Simulation summary

compound, case, method, remark, result
decomposition of adsorbed Al(CH3)I to adsorbed AlI and adsorbed CH3 on the Mo(110) surface, -, optB88-vdW//rev-vdW-DF2, "the same calculation in rev-vdW-DF2 missed its lab check; an adsorbate has partly split; a pose with a barely broken bond is lower; no saddle, as the path falls straight to the products", proposed-path barrier height above the adsorbed initial state 1.20 eV
a-InGaZnO4 obtained at a quenching rate of 3 K ps⁻¹, "O atom (neighbours Ga at 1.81 Å (which has 4 O), Zn at 1.89 Å (3 O), Zn at 1.97 Å (4 O); 2.97 Å from the defect) at an O vacancy holding one H (charge +1; as H on metal; the missing O was bonded to 2 Ga and 2 Zn; nearest metals Zn at 1.6 Å, Zn at 2.2 Å, Ga at 2.3 Å, Ga at 2.6 Å and Ga at 3.5 Å)", r2SCAN ΔSCF, "not checked against measurements; a learned potential made the glass; without the cell's charged background, about 0.2 eV higher per unit of positive charge", O 1s core-level binding energy shift relative to the O average in the defect-free film -0.54 eV
SiH2F2* on Si-terminated IrSi(011) (setting with b < a < c), -, optB88-vdW//rev-vdW-DF2, "the same calculation in rev-vdW-DF2 missed its lab check; some starts fell apart, so it may be short-lived", "adsorption energy (negative values indicate binding) -0.33 eV; ΔE_form with HF, SiH4 and H2 gases as the energy reference -2.91 eV"
amorphous 4:1:1 indium-gallium-zinc oxide, "O atom (bonded to 2 In and 1 Ga at 1.91 to 2.12 Å), no defects, quench #4", DFT (r2SCAN), such values missed their lab check; a learned potential made the glass, ¹⁷O quadrupolar coupling constant C_Q 3.29 MHz; asymmetry parameter η of the electric field gradient tensor 0.44